Within r²SCAN, HfMnFe4 [F-43m] is found to have an atomic volume of 13.3 Å3/atom.